Simulation summary

Hf0.75Zr0.25O2:Mg (Pca2₁, 6.25% cation-site substitution, 3.12% of O sites vacant for charge balance), fully relaxed, one Hf23Zr7Mg2O62 SQS, uniform shift-across (SA) switching path through Pbcm, O passing through the cation planes | LDA (remark: the same calculation in r2SCAN+rVV10 missed its lab check; real films switch at far lower fields) | E_c (intrinsic, max. path slope, forward) 23.0 MV/cm | ideal coercive field from the steepest point of the switching energy profile, backward 16.7 MV/cm